Computed values

* hydroxylated α-cristobalite SiO2(101) (single silanols, 4.9 OH/nm²), band of the torsion of OH bonded to Si (the higher in wavenumber of 2 such; one mode per cell) at the reacting site after the step Hf-O-H* + InMe3 → Hf-O-InMe2* + CH4 (earlier: HfCl4 binds at O-H and loses Cl as HCl, then H2O replaces the grafted group's Cl with OH, releasing HCl (three times)), supercell cross-section 1.6 nm²: rev-vdW-DF2 (remark: such values missed their lab check in r2SCAN+rVV10; the product may have lower forms) harmonic wavenumber 905 cm-1